Computed values

Within r2SCAN meta-GGA, the (101) surface of PtTe (P42/mmc) (10.2 Å film) is found to have an average nearest-neighbor distance ⟨d_NN⟩ of 2.552 Å, a film thickness measured between the outermost atomic centers of 8.317 Å and a min. internuclear distance of 2.494 Å.
Within r2SCAN meta-GGA, ZrTa5NiGe2 (Amm2) is found to have a mean nearest-neighbour (NN) distance of tantalum for a coordination number of 2 of 2.642 Å.
Ni2InZn (I4/mmm) was studied in DFT (PBEsol), where its calculated bandgap energy equals 0.00 eV.
intermetallic W2Ru5Ir (I4/mmm) was studied in r2SCAN meta-GGA, where its unit-cell parameter a equals 5.430 Å and its unit-cell parameter c equals 7.670 Å.